Simulation summary

- monoclinic BiIrSb (space group P2_1/c, #14): DFT-r2SCAN heat of formation -0.26 eV per atom
- La3Y2GaSe4 (space group Cm): PET-OMAD-S (machine-learned potential) volume 26.3 Å³/atom
- PdSn6Bi2 (space group P31m), Pb substituting for Bi, 1 in 6: DFT-PBEsol mean density of states in a window of roughly ±0.4 eV centred on EF 0.445 states/eV per atom
- AlB2-type B2Hf: vdW-DF-cx (remark: doubtful: it includes the strain energy of another functional's geometry) heat of formation -1.09 eV per atom; vs experiment: formation enthalpy -326.4 kJ/mol
- cubic AlCo2Mo (space group Fm-3m, #225): PBEsol+DMFT largest persistent d-electron local moment in the paramagnet 0.699 μ_B, largest instantaneous d-shell moment m_inst 1.777 μ_B, effective mass enhancement 2.161
- rhombohedral Ba3O6Se (space group R-3, #148), neutral V_Ba center (9-fold site), 30-atom cell, from the pure elements: MACE-MPA-0 (machine-learned potential) formation energy 6.32 eV
- cubic AuHfNi4 (space group F-43m, #216), Pd_Ni center, 1 in 16: MACE-MPA-0 (machine-learned potential) substitution energy E_sub 0.18 eV
- monoclinic AlCu2GaS2Se2 (space group C2, #5), Hg_Cu center (site 2 of 2), 1 in 10: DFT-HSE06 calculated largest energy gap near the Fermi level 1.676 eV, calculated occupied-unoccupied gap 0.000 eV
- (1 1 0) tetragonal CoNi3Sc4 surface (space group P4/mmm, #123), 8.8 Å film: DFT-PBEsol net magnetization 0.00 μB per atom
- (1 1 0) cubic CsLiO4Se surface (space group F-43m, #216), 11.5 Å film: DFT-r2SCAN calculated Eg (direct) 4.641 eV
- NaN3 (space group R-3m), C substituting for N (4-fold site), 1 in 39: DFT-r2SCAN cell parameter a 3.607 Å, lattice constant c 15.34 Å, average distance from the dopant site to its nearest neighbor 1.214 Å, change in cell volume per atom 0.363 %
- (10-10) hexagonal CrNbSi surface (space group P-62m, #189), 5.7 Å film: DFT-r2SCAN net magnetization 0.56 μB per atom